First-principles data

trigonal HfPtS4 in P-3m1, put: donor, on: anion, density: saturated, kelvin: 300, level: hse06-edges / py-sc-fermi, on r2SCAN+rVV10's energies with HSE06's band edges / log10 of the electron carrier density n (cm⁻³) at 300 K 18.5 / base-10 logarithm of the donor concentration in solid solution (atoms/cm³) 18.5 / depth of EF below the CBM at 300 K 0.09 eV